We ran rVV10 on COSe in R3m and found that its calculated band-gap energy is 3.58 eV.
We ran PBEsol on Al$_4$In$_2$As$_3$P$_3$ in P3m1, No. 156 (+0.75% equibiaxial strain in (0001)) and found that its volume per atom is 23.5 Å3/atom.
We ran r²SCAN on Sc$_6$SiTe$_4$S in C2/m, No. 12 and found that its enthalpy of formation is -1.39 eV atom⁻¹.
When Co$_7$Fe in Fm-3m, No. 225 (+1% equibiaxial strain in (001)) is calculated with MEAM (force field), the strain energy per atom is 1.667 meV atom⁻¹ and the mean in-plane stress σ$_∥$ (positive = tensile) is 2.347 GPa.